First-principles data

According to WC, AuK4I2Cl (Cmmm) (remark: doubtful: it includes the strain energy of another functional's geometry) has a configurational energy (P-1 ordering taken as zero) of 6.883 meV per atom.